First-principles data

* NH(ads) → H(ads) + N(ads) on Rh(111) at 4.0 nm⁻² C precoverage, surface cell area 1.01 nm²: optB88-vdW//rev-vdW-DF2 (remark: the same calculation in rev-vdW-DF2 missed its lab check on clean surfaces' barriers) reverse activation barrier from the separately adsorbed products 0.85 eV, energy of the transition state less that on the clean surface, both relative to the gas 0.35 eV
* self-adsorbed atomic Mo on Mo(110), surface cell area 1.12 nm²: r²SCAN+rVV10//rev-vdW-DF2 (remark: not checked against measurements; lies above a mixture of thinner and denser layers in rev-vdW-DF2) mean formation energy per adsorbate (3.6 per nm², against Mo(s)) 0.74 eV, mean formation energy per adsorbate (5.3 per nm², against Mo(s)) 0.67 eV, mean formation energy per adsorbate (7.1 per nm², against Mo(s)) 0.47 eV, mean formation energy per adsorbate (8.9 per nm², against Mo(s)) 0.43 eV, mean formation energy per adsorbate (10.7 per nm², against Mo(s)) 0.28 eV, mean formation energy per adsorbate (12.5 per nm², against Mo(s)) 0.18 eV
* bare, unpassivated amorphous InGaZnO4, surface Zn atom (bonded to 3 O, and to Cl of the adsorbate; 1.7 Å below the adsorbate-free surface's top heavy atom) beside intact adsorbed HfCl4, surface coverage 0.86 nm⁻²: PBEsol ΔSCF on r²SCAN+rVV10 geometries (remark: its lab check passed, but had no case like this; one small patch, and a learned potential made the glass; its calibration, in a metal, may not carry over) core-level Zn 2p3/2 binding energy (from the vacuum level of the adsorbate-free surface, calibrated to one measured line) 1027.55 eV
* silicon at a Σ3 (112)[1-10] symmetrical tilt grain boundary in face-centered cubic copper, number of solute atoms per unit GB area = 1.6 nm⁻²: r²SCAN (remark: this method missed its lab check) segregation energy from its most stable site in bulk Cu (negative if bound) (most stable site) -0.16 eV
* tetragonal (P42/nmc) phase of HfO2 doped with Gd on 6.25% of cation sites, with 1.56% of the O sites vacant for charge compensation, unstressed, disorder represented by a single Hf30Gd2O63 quasirandom cell: HSE (remark: not checked against measurements; the tetragonal cell is distorted, and is tetragonal only on average; the cell is held, and may deform if free) mean optical permittivity 4.38
* B-Nb2O5, Mg dopant on a Nb site (Mg_Nb), growth conditions chosen to minimise the dopant's formation energy, chemical potentials of -5.62 eV (Mg) and -7.36 eV (Nb) referenced to the elements: r²SCAN with HSE06 band edges (remark: not checked against measurements) formation energy with Fermi level at valence band top (charge -1) 6.67 eV, formation energy with Fermi level at valence band top (charge -3) 9.26 eV, formation energy with Fermi level in mid gap 3.17 eV
* ZnMe2 adsorbed on bare RuAl(110), not dissociated, surface concentration 1.00E14 cm-2: vdW-DF2 (remark: the same calculation in r2SCAN+rVV10 missed its lab check; at best metastable, as a reacted form is lower in r2SCAN+rVV10) adsorption energy (negative if bound) -0.68 eV
* a-InGaZnO (In:Ga:Zn = 4:2:3), O atom (bonded to 2 In, 1 Ga and 1 Zn; 2.82 Å from the defect) at an O vacancy (charge 0; the missing O was bonded to 1 In, 1 Ga and 1 Zn; nearest metals Ga at 1.5 Å, In at 1.7 Å, Zn at 2.3 Å, In at 3.2 Å and Zn at 3.4 Å): r²SCAN (remark: not checked against measurements; a learned potential made the glass; with the core hole its sign may differ) initial-state O 1s binding-energy shift (relative to its element's mean in the defect-free film) 0.32 eV, initial-state O 1s binding-energy shift (relative to the same atom without the defect) -0.19 eV
* H:Si0.5Ge0.5(100)-(2×1) with both atoms of every dimer singly H-terminated, Cl atom (bonded to Ge of the surface) of reacted Cl2 (split into Cl (on Ge) and Cl (on Si)), surface coverage 0.82 nm⁻²: r²SCAN ΔSCF on r²SCAN+rVV10 geometries (remark: not checked against measurements; one random arrangement of the alloy; other products may be lower) core-level Cl 2p3/2 binding-energy shift (relative to Cl bonded to Cl in gaseous Cl2) -4.66 eV, initial-state part of the Cl 2p3/2 shift (relative to Cl bonded to Cl in gaseous Cl2) -2.02 eV, final-state (screening) part of the Cl 2p3/2 shift (relative to Cl bonded to Cl in gaseous Cl2) -2.64 eV
* wurtzite GaN alloyed with Y at 41.7% of the cation sites, unstressed, disorder represented by a single Ga28Y20N48 quasirandom cell: HSE (remark: not checked against measurements) static permittivity perpendicular to c (at fixed strain) 11.70, static permittivity along c (at fixed strain) 14.81
* the gas-phase reaction HfCl4 + cyclo[OSiH2OSiH2OSiH2] → Hf(OSiH2OSiH2OSiH2Cl)Cl3, second reactant: a molecular model of a siloxane ring of three Si; surface modeled: silica: ωB97X-D3(BJ) (remark: the new group bends back onto the metal, which a surface may not allow) Hirshfeld charge on the Hf in the product 0.69 e, Hirshfeld charge on the Si at the reaction site in the product 0.40 e
* SiClI2* → SiI2* + Cl* on Ni/Si-terminated NiSi(111): r²SCAN+rVV10//rev-vdW-DF2 (remark: the same calculation in rev-vdW-DF2 missed its lab check) activation barrier from the adsorbed reactant 0.26 eV
* 1T-HfS2, As dopant on a Hf site (As_Hf): HSE (remark: may be too shallow; a less sure level; this method missed its lab check on levels) zero phonon line (electron capture at charge 0) 1.48 eV, relaxation energy (electron capture at charge 0) 0.36 eV, mean phonon energy (electron capture at charge 0) 34 meV, lower bound on the Huang Rhys factor (electron capture at charge 0) 10.8, classical barrier to nonradiative capture (electron capture at charge 0) 0.86 eV, emission peak if radiative (electron capture at charge 0) 1.12 eV
* [In(C2H4NO2)(H2O)4]²⁺ in aqueous solution, octahedral, singlet, ligand bound by 1 O on N and 1 carbonyl O, protonated at amide N; ligand, in any protonation state: acetohydroxamate: ωB97M-V/SMD//B3LYP-D4 with no outer waters HOMO energy -9.344 eV, LUMO energy (may be a diffuse state) -0.051 eV, continuum solvation energy -943.4 kJ/mol, dipole moment (about the center of mass) 11.63 D
* SiI2OC(CH3)(CHC(CH3)(O)) adsorbed at the Si-terminated (111) face of NiSi2: rev-vdW-DF2 net Bader charge on the adsorbate -1.46 e, work function change on adsorption (one adsorbate per 1.54 nm²) -0.01 eV, highest harmonic wavenumber of the adsorbate 3071 cm-1
* fcc Ir Σ5 (210)[001] symmetric tilt grain boundary with Sc segregant, on Ir sites, solute coverage 3.03 atoms/nm²: LAK + Landauer transport (remark: the same calculation in r2SCAN missed its lab check on pure metals' clean boundaries; may not be converged) specific resistance added to the clean boundary's 0.179 fΩ m², specific resistance 0.664 fΩ m², mean electron reflection probability 57.3 %, Landauer conductance per area 0.8624 ×10¹⁵ S/m²